| Compound | Space group | Case | Functional | Result | experiment |
|---|---|---|---|---|---|
| NiB4 | R-3m | -1.6% biaxial strain in the (0001) plane | OFR2 | N(E) within ~0.2 eV of EF 0.164 states/eV per atom; energy difference ΔE with respect to the unstrained lattice 4.963 meV atom⁻¹; average in-plane stress (tensile positive) -6.803 GPa | - |
| Cu2Sb-type MnAlGe | P4/nmm | +1% uniaxial strain along [100] | hybrid DFT (HSE06) | N(E) within ~0.2 eV of EF 0.258 states/eV per atom; spin polarisation of the electronic states near the Fermi level -10.60 %; maximum local spin moment 3.865 μ_B | unstrained MnAlGe (Cu2Sb type, P4/nmm): ordered moment = 1.7 μB (for Mn, M(I) site) |
| intermetallic Mo2Ni | I4/mcm, #140 | +1.6% biaxial (001) strain at constant perpendicular cell length | DFT-PBEsol | N(E) within ~0.2 eV of EF 1.085 states/eV per atom; energy difference ΔE with respect to the unstrained lattice 12.65 meV atom⁻¹; average in-plane stress (tensile positive) 9.221 GPa | - |
| scandium indium oxide Sc3InO | Pm-3m, #221 | +1% uniaxial strain parallel to [111] | OFR2 | N(E) within ~0.2 eV of EF 0.668 states/eV per atom; energy difference ΔE with respect to the unstrained lattice 0.849 meV atom⁻¹; longitudinal stress in uniaxial tension (+) or compression (−) 1.700 GPa | - |
| rock-salt chromium monocarbide | - | - | DFT-PBEsol | N(E) within ~0.2 eV of EF 1.098 states/eV per atom; average Fermi velocity 2.819 10⁵ m/s; spin polarisation of the electronic states near the Fermi level 36.15 %; maximum local spin moment 0.662 μ_B | - |
| intermetallic TiFe3Al2 | P4/mmm, #123 | -3.6% biaxial (001) strain at constant perpendicular cell length | AM05 | N(E) within ~0.2 eV of EF 0.934 states/eV per atom; spin polarisation of the electronic states near the Fermi level -45.42 %; maximum local spin moment 0.822 μ_B | - |
| YB6 (yttrium hexaboride) | Pm-3m, #221 | +1% uniaxial strain parallel to [111] | mBEEF | N(E) within ~0.2 eV of EF 0.118 states/eV per atom; energy difference ΔE with respect to the unstrained lattice 0.283 meV atom⁻¹; longitudinal stress in uniaxial tension (+) or compression (−) 1.004 GPa | - |
| scandium copper oxide ScCuO3 | R-3c, #167 | lattice fixed to that of GdCuO3 | DFT (r2SCAN) | N(E) within ~0.2 eV of EF 0.290 states/eV per atom | - |
| PtCu3 | Pm-3m | -3% uniaxial strain along [110] | r²SCAN-L | N(E) within ~0.2 eV of EF 0.423 states/eV per atom | - |
| intermetallic LaSc4Ga5 | P4/mmm, #123 | - | WC+SOC | N(E) within ~0.2 eV of EF 0.491 states/eV per atom | - |
| intermetallic Mn4FeAl5 | P4/mmm, #123 | - | hybrid DFT (HSE06) | N(E) within ~0.2 eV of EF 0.340 states/eV per atom; spin polarisation of the electronic states near the Fermi level -32.13 %; maximum local spin moment 3.492 μ_B | - |
| intermetallic Fe4Co | C2/m, #12 | - | DFT (r2SCAN) | N(E) within ~0.2 eV of EF 0.385 states/eV per atom; spin polarisation of the electronic states near the Fermi level -34.43 %; maximum local spin moment 2.731 μ_B | - |